Simulation summary

compound, space group, system, method, remark, "change in relaxed work of separation per Sn atom (bulk-to-surface segregation energy, negative if embrittling) [eV]", relative shift of the relaxed separation work from the pure-crystal value [%]
Cu, "Fm3̄m, cubic", "brittle cleavage along a (111) sheet of Sn solutes occupying Cu lattice sites, 18.09 Sn per nm² or 1 per primitive cell of the plane, neutral cell, cut between atomic planes 2.06 Å apart", DFT (r2SCAN), this method missed its lab check, -0.65, -60.0